Simulation summary

r2SCAN+rVV10 gives a random solid solution of ZrTe1.5S1.5 (#11) a mean nearest-neighbor Zr–Te bond distance of 2.95 Å, a mean nearest-neighbor Zr–S bond distance of 2.78 Å, a mean separation between nearest-neighbor tellurium atoms of 2.73 Å, a mean nearest-neighbor Te–S bond distance of 2.43 Å and a mean separation between nearest-neighbor sulfur atoms of 2.08 Å.